Crystal & Space group & Method & Mean nearest-neighbour (NN) distance of germanium for a coordination number of 3 [Å] & Mean nearest-neighbour (NN) distance of silicon for a coordination number of 3 [Å] \\
\hline
Ge1 Hg4 Se4 Si3 & Cm & PBEsol & 2.627 & 2.491 \\